Computed values

compound; case; theory; remark; harmonic wavenumber (intensity-weighted mean) [cm-1]
hydroxylated α-cristobalite SiO2(101) (single silanols, 4.9 OH/nm²); band of the antisymmetric N-C stretch of CH3 bonded to N (3 modes per cell) at the reacting site after the step B-O-H* + Hf(NMe2)4 → B-O-Hf(NMe2)3* + HNMe2 (earlier: BCl3 binds at O-H and loses Cl as HCl, then H2O replaces the grafted group's Cl with OH, releasing HCl (twice)), A_cell = 1.6 nm²; rev-vdW-DF2; "such values missed their lab check in r2SCAN+rVV10; the product may have lower forms"; 1138